DFT results

Compound & Symmetry & System & Method & Remark & Result \\
\hline
tetragonal ZnInGaTe$_{4}$ & I-4, #82 & substitutional Li on the Zn site (LiZn), 1-in-5 replacement & GGA-PBEsol & - & calculated widest gap near the Fermi level 0.975 eV; calculated gap between filled and empty levels 0.000 eV \\
cubic ordered Sn$_{0.0625}$Si$_{0.4375}$Ge$_{0.5}$ & F-43m, #216 & - & LDA & - & bulk modulus 80 GPa \\
trigonal HfSSe & P3m1, #156 & neutral Se vacancy defect (VSe), (0001) biaxial strain ε = +1.5%, 27-atom cell, relative to the pure elements & rev-vdW-DF2 & doubtful: it includes the strain energy of another functional's geometry & formation energy 3.44 eV \\
rhombohedral Zn$_{2}$PBr & R3m, #160 & - & HSEsol & - & calculated smallest direct gap 0.684 eV \\
monoclinic Cd$_{2}$Mg$_{3}$ZnO$_{6}$ & Cm, #8 & - & RPBE & doubtful & hole mass (harmonic mean over directions) 2.432 m_e \\
monoclinic WMoS$_{2}$Se$_{2}$ & Cm, #8 & neutral antisite Mo on the W sublattice (MoW) (next to 2 S and 4 Se), supercell of 24 atoms & PBE+D3(BJ) & - & mean outward shift of the defect site's first shell of neighbours -0.003 Å; largest shift of a host atom 0.006 Å \\
trigonal SnSi$_{2}$Ge$_{3}$ & P3m1, #156 & - & GGA-PBEsol & - & lattice constant a 4.050 Å; lattice constant c 9.949 Å \\
orthorhombic Pt$_{2}$Pd$_{3}$ & Immm, #71 & (001) surface plane, film 20.9 angstroms in thickness & GGA-PBE & - & work function 4.90 eV \\
monoclinic Sc$_{5}$AlN$_{6}$ & P2/m, #10 & - & r²SCAN & - & volume 11.0 Å³ per atom \\
cubic Cs$_{2}$CdHgCl$_{6}$ & Fm-3m, #225 & - & GGA-PBEsol & - & electron effective mass 0.18 electron masses \\
monoclinic Ta$_{2}$NbC$_{3}$ & C2/m, #12 & (100) surface plane, film 20.0 angstroms in thickness & r²SCAN & - & work function 3.55 eV \\
Li2GaAlGe2 & R3m & neutral Ga interstitial, 24-atom cell, from the pure elements & optB88-vdW & doubtful: it includes the strain energy of another functional's geometry & formation energy 1.69 eV \\
NbWS3Te & P3m1 & neutral S vacancy (site 3 of 3), 24-atom cell & rev-vdW-DF2 & doubtful & density of states within about 0.4 eV of the Fermi level 0.586 states/eV per atom \\
monoclinic W$_{2}$MoS$_{6}$ & Cm, #8 & atomically thin sheet, 3L & AM05 & doubtful & ionization energy 5.35 eV \\
LiCdPtSn & F-43m & - & r²SCAN & - & density of states within about 0.2 eV of the Fermi level 0.256 states/eV per atom; mean Fermi velocity 10.22 10⁵ m/s \\
tetragonal InAl$_{2}$Sb$_{3}$ & I-4m2, #119 & - & WC & - & calculated band gap 0.67 eV \\
Zn2PI & R3m & - & PBE+D3(BJ) & - & hole mass (harmonic mean over directions) 0.231 m_e; shear modulus (Hill average) 12.84 GPa; Young's modulus (Hill average) 34.35 GPa; elastic constant C11 96.86 GPa; elastic constant C12 37.97 GPa \\
TiTaC2 & R-3m & N substituting for C, 1 in 14 & r²SCAN & - & substitution energy -1.37 eV \\
tetragonal Ba$_{2}$ScTaO$_{6}$ & P4/mmm, #123 & neutral O vacancy defect (VO) (next to 2 Sc), 30-site supercell, all Δμ = 0 relative to the elemental phases & vdW-DF-C09 & doubtful: it includes the strain energy of another functional's geometry & formation energy 5.97 eV \\
trigonal MgCdSSe & P3m1, #156 & (11-20) surface plane, film 8.3 angstroms in thickness & GGA-PBEsol & - & electron affinity 3.93 eV \\
cubic CoPd & Fd-3m, #227 & (001) surface plane, film 7.5 angstroms in thickness & PW91 & - & density of states within about 0.2 eV of the Fermi level 1.272 states/eV per atom; spin polarisation near the Fermi level -74.35 %; largest spin moment on one atom 2.049 μB \\
Cu6Hg3As4S12 & R3 & neutral Hg-on-As antisite (site 2 of 2), 25-atom cell & GGA-PBEsol & - & mean outward shift of the defect site's first shell of neighbours 0.305 Å; largest shift of a host atom 0.352 Å \\
monoclinic InTaS$_{2}$Se$_{2}$ & P2$_{1}$/c, #14 & (001) surface plane, film 9.5 angstroms in thickness & GGA-PBEsol & - & ionization energy 4.75 eV \\
tetragonal TiRhCu$_{2}$Al$_{8}$ & P422, #89 & neutral O interstitial (O$_{i}$), supercell of 24 atoms & GGA-PBEsol & - & largest shift of a host atom 0.155 Å \\